{"compound": "Ge4Se3S", "space_group": "P-1", "system": "interstitial O, an ordered alloy", "method": "r2SCAN+rVV10", "nearest-neighbour O–Ge distance, charge state 0 [angstrom]": 1.75, "nearest-neighbour O–Ge distance, charge state -2 [angstrom]": 1.93}